First-principles data

compound	space group	case	functional	remark	result	observed
acid hydrolysis of the Si–O bond in the low-k organosilicate cluster model Si(CH₃)F₂-OSiH₃ by aqueous H₃O⁺	-	3 further explicit waters, etchant at 1 mol/L, a second alternative to the lowest path found, associative path	PBE0-D3(BJ)/SMD//B3LYP-D4	this method missed its lab check; probably too high, as the hydronium must stay beside the bond	Gibbs free energy barrier at 25 °C (largest rise from the reactants or any preceding minimum) 99.4 kJ mol⁻¹	-
gaseous TeHEt	-	name: ethylhydridotellurium	G0W0@ωB97X-D3(BJ)//ωB97X-D3(BJ)	-	IE of occupied level 1, numbered from the top with degenerate levels merged 8.1 eV	-
a-Ga₂O₃	-	reaction Ga-O + H2 → Ga-H + H-O of one molecule with one Ga-O bond, lowest found in a search over such bonds	r2SCAN+rVV10	this method missed its lab check on reaction energies; a learned potential made the glass; the search is unsure in glasses with a metal; reducing the cations instead may be far more favourable; the attacked bond doesn't fully break	ΔEr with respect to the isolated gas molecule and the empty glass host (exothermic if < 0) -0.66 eV	-
(2×1) Si(001) with H termination everywhere else	-	band of the rock of GeH3 bonded to Sn (2 modes per cell) at the reacting site after the step Ge2H6(g) → GeH3* + GeH3* (at the two atoms of one dimer (bare Si and bare Sn)), 2.4 nm² cell	PBEsol	not checked against measurements; the product may have lower forms	out-of-plane IR intensity per cell 0.2 km/mol	-
the gas-phase silylation MoBr4 + SiH2Cl2 → Mo(SiHCl2)Br3 + HBr	-	-	ωB97M-V//ωB97X-D3(BJ)	not checked against measurements	molar reaction enthalpy ΔrH at T = 298 K 78.5 kJ mol⁻¹; molar Gibbs energy change on reaction at 100 °C and a pressure of 1 bar 81.3 kJ mol⁻¹; molar Gibbs energy change on reaction at 200 °C and a pressure of 1 bar 82.6 kJ mol⁻¹; molar Gibbs energy change on reaction at 300 °C and a pressure of 1 bar 83.7 kJ mol⁻¹; molar Gibbs energy change on reaction at 400 °C and a pressure of 1 bar 84.9 kJ mol⁻¹	-
surface formed by adsorbing 8.7 HCl per nm² on hydroxylated MgO(111) with 13.1 bridging OH groups per nm²	-	removal of one surface atom as H2O(g), 0.92 nm² cell	rev-vdW-DF2//r2SCAN+rVV10	not checked against measurements; a rebuilt layer, which a real surface needn't reach; an upper bound	lowest removal energy found among the sites, with any ligands supplied by the surface 0.97 eV	-
ZrSi₂	Cmcm, orthorhombic	Ru in solid solution, rich limits set by the pure elements or spontaneous vacancies, ignoring other compounds	optB86b-vdW on r2SCAN geometries	the same calculation in r2SCAN missed its lab check	Q (V_Zr mechanism, equilibrium, Zr-rich, from the most stable site) 10.20 eV; equilibrium activation energy for diffusion by the Zr vacancy mechanism, relative to its most stable site (Si-rich limit) 6.18 eV	-
elementary step NH₃* → NH₂* + H* on C₂H₅-covered Ru(0001) with 5.9 preadsorbed C₂H₅ per nm²	-	1.02 nm² cell	harmonic transition-state theory on rev-vdW-DF2	this method missed its lab check on clean surfaces' barriers	log10 k_fwd (s⁻¹) at 200 °C 3.0; log10 k_fwd (s⁻¹) at 300 °C 4.8; log10 k_fwd (s⁻¹) at 400 °C 6.1; log10 of the site-normalized backward rate constant in s⁻¹ at unit coverages, 300 °C 3.0; base-10 logarithm of the reaction probability per incident gas molecule at 300 °C, if not blocked by the layer -7.8	-
a-Al₂SiO₅	-	reaction Al-O + NH3 → Al-NH2 + H-O of one molecule with one Al-O bond, at one 1.7 Å bond picked for a low transition state, with the attacked Al bonded to 4 O, and the leaving O to 2 Al at an angle of 126° to the bond	PBE0-D3(BJ) on r2SCAN+rVV10 geometries	barely checked against measurements; a learned potential made the glass; other bonds change too; probably about 0.2 eV too low, to judge by coupled cluster on molecules; the search is unsure in glasses with a metal; includes the molecule's move from another atom, where it may react more easily; the attacked bond doesn't fully break	activation energy relative to the molecule's lowest-energy state next to the bond 0.75 eV	-
interstitial H in amorphous In-Sn-Zn oxide (In:Sn:Zn = 3:1:2)	-	-	HSE06 (relaxed in HSE06)	a learned potential made the glass; not checked against measurements; only 6 of 18 sites gave a value; in r2SCAN it would probably ionise first at some sites; a larger cell would probably lower r2SCAN's barrier at most sites	inter-site standard deviation of the lowest single-step barrier, metal-bound H to hydroxyl, charge -1 0.32 eV	-
Tb-doped, O-deficient tetragonal ZrO₂ (P42/nmc) with Tb on 12.5% of cation sites and compensating vacancies on 3.12% of O sites	-	stress-free, one quasi-random Zr28Tb4O62 cell	r2SCAN	the same calculation in r2SCAN+rVV10 missed its lab check; the tetragonal cell is distorted, and is tetragonal only on average	mean static dielectric constant at fixed strain 36.1; lowest principal low-frequency permittivity at constant strain, electronic plus ionic 30.0; intermediate principal static κ at fixed strain 35.4; maximum principal value of the clamped static dielectric tensor (constant strain) 42.8	-
Al₂Au	Fm3̄m, cubic	vacancy-mediated Ti diffusion, on Al's site, paired with a vacancy of Al, rich limits set by the pure elements or spontaneous vacancies, ignoring other compounds	PBEsol on r2SCAN geometries	the same calculation in r2SCAN missed its lab check; diffusion in real samples may be far faster	activation energy of diffusion with equilibrium vacancies, Au-rich 2.25 eV; activation energy of diffusion with equilibrium vacancies, Al-rich 2.93 eV	-
monoclinic (P21/c) Hf0.5Zr0.5O2 with Sr on 3.12% of the cation sites and compensating vacancies on 1.56% of the O sites	-	clamped to the polar phase's (111) plane at +1% biaxial strain, in its own lowest orientation, one quasi-random Zr16Hf15SrO63 cell	r2SCAN	not checked against measurements	energy relative to the polar orthorhombic Pca2_1 film 27.6 meV per formula unit	-
amorphous phase of In-Ga-Zn-O with 1:3:6 cation stoichiometry	-	O atom (neighbours Zn at 1.89 Å (which has 4 O), Zn at 1.89 Å (4 O), In at 2.02 Å (5 O)), defect-free, quenched sample 7, 1 eV broadening, energy scale calibrated to ZnO's measured peak	r2SCAN with half a core hole	such values missed their lab check; a learned potential made the glass	oxygen K-edge photoabsorption onset (defined by σ reaching 0.25 Mb) 531.53 eV; center of gravity of the O K-edge absorption from 528 to 548 eV 538.79 eV; O K-edge XANES peak energy (peak 1 of 2) 537.0 eV; O K-edge absorption peak energy (2nd of 2 peaks) 540.1 eV	-
a bilayer of H-MoSTe (S-Mo-Te from the bottom) on H-MoSTe (Te-Mo-S from the bottom) in AbA BaB stacking	-	sites lettered from the bottom, anions in capitals	rev-vdW-DF2 with spin-orbit coupling	not checked against measurements	VBM at Γ relative to the vacuum level above -3.924 eV; contribution of layer 1 from the bottom to the valence band maximum 50 %; contribution of layer 2 from the bottom to the valence band maximum 50 %; conduction band edge at a fraction 0.56 of the path from Γ to K with respect to the vacuum level above the slab -3.591 eV; layer 1 character of the conduction-band minimum (bottom layer = 1) 50 %; layer 2 character of the conduction-band minimum (bottom layer = 1) 50 %	-
hydroxylated w-ZnO(101̄0), 3.0 OH_t + 3.0 OH_b + 3.0 H₂O per nm²	-	N atom (in C9H24HfN3; bonded to 2 C and Hf; one of 3 alike) of the adsorbed product of the step O-H* + Hf(NEtMe)4 → O-Hf(NEtMe)3* + HNEtMe, coverage 0.75 per nm²	HSE06 ΔSCF on r2SCAN+rVV10 geometries	its lab check passed, but had no case like this; the product may have lower forms	EB(N 1s) (adsorbate-free surface E_vac = 0, calibrated to one experimental line) 401.85 eV	-
Ta	Im3̄m, cubic	S hopping between interstitial positions	r2SCAN+rVV10 + harmonic transition-state theory on rescaled r2SCAN geometries and vibrations	not checked against measurements	log₁₀ D (D in m²/s) at 100 °C -23.0; log₁₀ D (D in m²/s) at 400 °C -15.8; log₁₀ D (D in m²/s) at 800 °C -12.4; diffusion Ea (local Arrhenius slope, 400 °C) 1.21 eV; log₁₀ of the diffusivity prefactor in m²/s at 400 °C -6.7	-
gas-phase dissociative ionization e⁻ + GaMe3(NCMe) → GaMe2(NCMe)⁺ + CH3 + 2 e⁻	-	NCMe: acetonitrile	CCSD(T)//ωB97X-D3(BJ)	not checked against measurements	0 K thermochemical threshold energy 8.04 eV	-
β-Si3N4(0001) with 6.0 NH2 and 6.0 NH per nm²	-	N atom (in C4H12N2Si; bonded to 2 C and Si; N-C 1.45 Å, N-Si 1.71 Å) of the adsorbed product of the step N-SiH(NMe2)2* + H → N-SiH(NMe2)(NMeCH2)* + H2 (earlier: SiH(NMe2)3 binds at N-H and loses NMe2 as HNMe2), coverage 0.67 per nm²	r2SCAN on r2SCAN+rVV10 geometries	the product may have lower forms	N Bader charge (ground state) -1.56 e; Bader charge of N with the core hole (hole charge included) -1.33 e; extra electrons in the adsorbate's Bader volumes with the core hole relative to the ground state (overestimate of charge transfer) 0.11	-
H₂F₃⁻-induced splitting of the Si–N bond of the water-solvated silicon nitride cluster Si(NHSiH₃)₂(NH₂)-NH₂	-	3 further explicit waters, etchant at 1 mol/L, associative path	LC-ωPBE-D3(BJ)/SMD//B3LYP-D4	this method missed its lab check; another path, with a much lower barrier, may be taken instead; a deeper minimum may come first, from which it would be higher; ωB97M-V's Si-N barriers are far below those from measured etch rates	Gibbs free energy barrier at 25 °C (largest rise from the reactants or any preceding minimum) 27.8 kJ mol⁻¹; log10 of the reaction rate per bond in 1/s from the Eyring equation at 25 °C with 1 M etchant 7.9	-
N₂H₄/Rh(211) precovered with hfac at a density of 1.7 nm⁻²	-	1.78 nm² cell, hfac: hexafluoroacetylacetonate	RPBE//rev-vdW-DF2	the same calculation in rev-vdW-DF2 missed its lab check on clean surfaces; the layer rearranges into a higher form than its reference, and a lower one may exist; the layer has a lower arrangement that the search missed; the search may have missed a lower arrangement of the layer; the clean surface's cell may differ in width	ΔΔE_ads vs. clean surface (positive = weaker binding) -0.04 eV	-
a-As₂Se₃	-	reaction As-Se + NH3 → As-NH2 + H-Se of one molecule with one As-Se bond, at one 2.43 Å bond picked for a low transition state and for a low product, with the attacked As bonded to 3 Se, and the leaving Se to 2 As at an angle of 91° to the bond	r2SCAN+rVV10	this method missed its lab check on reaction energies; a learned potential made the glass	free energy change of the reaction at 25 °C with every gaseous species at 1 bar 0.79 eV; free energy change of the reaction at 400 °C with every gaseous species at 1 bar 1.34 eV; free energy change of the reaction at 900 °C with every gaseous species at 1 bar 2.01 eV	-
initially bare tetragonal SrTiO3(001), TiO2-ended, after adsorbing 2.5 HBr per nm²	-	reaction HBr(g) → HBr(surface, split or whole), 1.21 nm² cell	HSE06//r2SCAN+rVV10	not checked against measurements; a rebuilt layer, which a real surface needn't reach	mean energy of reaction for building up this coverage from zero -1.67 eV; average reaction energy from 0.8 per nm² to this coverage -1.61 eV	-
α-cristobalite SiO₂(101) with a single-silanol density of 4.9 nm⁻²	-	reaction O-GaEt2* + H2O2 → O-GaEt(OEt)* + H2O (oxidant's insertion; following O-H* + GaEt3 → O-GaEt2* + C2H6; the grafted Ga is bonded to one O and one OH of the surface), 1.63 nm² cell	r2SCAN+rVV10	the saddle covers only a later part of the step	saddle-point distance R(Ga···O) of the bond formed in the reaction 1.92 Å; saddle-point distance R(C···O) of the bond formed in the reaction 1.43 Å; saddle-point distance R(H···O) of the bond formed in the reaction 1.15 Å; TS bond length of the scissile Ga-C bond 2.97 Å; O-O distance at the transition state (a bond that the reaction breaks) 2.33 Å; TS bond length of the scissile O-H bond 1.31 Å	-
(202̄1)-oriented Co surface	P6₃/mmc, hexagonal	unreconstructed, terrace ending in a close pair of planes, vicinal to (10-10), lowest-energy edge termination in PBEsol, whose least coordinated atom is Co with 8 neighbours	LDA on rescaled PBEsol geometries	not checked against measurements	work function 5.18 eV	Co (hcp, P63/mmc): work function 5 eV
individual Sc atom on a free-standing 1H-WSe₂ membrane with a hole of one W atom and the six Se atoms bonded to it	-	-	RPBE on r2SCAN+rVV10 geometries	not checked against measurements; the empty opening is metastable; leaving the opening costs more; this method shows no barrier at that structure	barrier to cross the sheet from its landing position -0.03 eV	-
(100)-oriented Si₀.₅Ge₀.₅ with a 2×1 surface whose dimer atoms each carry one Cl	-	etch step (*Ge)(*Si)(*SiCl)GeCl + H(g) → (*Ge)(*SiCl)GeHCl + *Si• (H• breaking the Ge-Si back bond, from the Ge side), at a site with one Ge that starts bonded to Cl at 2.16, Si at 2.41, Si at 2.47 and Ge at 2.44 Å, whose 2.41 Å bond breaks, 1.22 nm² cell	rev-vdW-DF2//r2SCAN+rVV10	not checked against measurements; one random arrangement of the alloy; other bonds change too	ΔE_rxn from isolated reactants to product -1.07 eV	-
O-adsorbed cubic TaN(100) (θ = 15.6 O/nm², initially adsorbate-free surface)	-	removal of one surface atom as NO(g), 0.77 nm² cell	rev-vdW-DF2//r2SCAN+rVV10	not checked against measurements; a rebuilt layer, which a real surface needn't reach; an upper bound; r2SCAN+rVV10's magnetism here may be an artefact; the slab may be too thin; the starting surface has a lower form	lowest removal energy found among the sites, with any ligands supplied by the surface 7.04 eV	-
bare (110)-oriented niobium surface	-	ordered monolayer of the phosphonic acid C6H7O3P (R-PO(OH)2 → RPO3H* + ½ H2, R = phenyl)	optB88-vdW on rev-vdW-DF2 geometries	not checked against measurements; a small difference, which magnifies errors; at one density or more, a ring has leant over, and binds through its carbons; at one density or more, a proton has passed between the heads, so the equation gives their average form	energy change per molecule added on taking the packing density from 3.72 to 4.34 per nm² (negative if energy is released) -2.7 eV	-
Ga vacancy near the Al₂O₃/As-terminated In₀.₅Ga₀.₅As(001) interface	-	2.4 Å into the In0.5Ga0.5As from interface 2, the lower As-terminated (001) face of In0.5Ga0.5As against Al2O3, at a site bonded to 4 As	HSE06	one site in one model; one charge is only metastable; the defect moves or rebonds away from this site; not converged with the cell's size; this method missed its lab check; includes rebonding	mass-weighted distortion ΔQ (+3/+1) 33.0 amu^½ Å	-
V_O defect in the interface region of a-HfO₂ on a-SiO₂	-	1.3 Å into the amorphous HfO2 from interface 2, total charge 0, reaction: the O vacancy + H2 → 2 H on its cations	HSE06 + transition-state theory with a kT/h prefactor	one path at one site in one model; not checked against measurements	log10 of the ZPE-corrected reverse rate constant in s⁻¹ at 125 °C -16.8; log10 of the ZPE-corrected reverse rate constant in s⁻¹ at 400 °C -4.4	-
HfO2	Pca21	W on Hf's site, charge -2, spin 1, about C1 symmetry, nucleus: Hf with 7 O at 2.05 to 2.24 Å, 3.39 Å from the atom with the most spin	PBEsol on HSE06 geometries	this charge is never the stable one; the electron may be partly the host's own	spin density integrated over the atom's Voronoi cell 0.010 electrons	-